* AlMo₂ in P-3m1: DFT (r2SCAN) heat of formation -0.2 eV atom⁻¹
* Y3CrSe6 in Pnnm: DFT (r2SCAN) heat of formation -1.8 eV atom⁻¹
* Au₂CaGa₂Mg in P-3m1: DFT (r2SCAN) heat of formation -0.6 eV atom⁻¹
* Ba3Cu2O4Cl2 in Pmma: r²SCAN+U heat of formation -2.2 eV atom⁻¹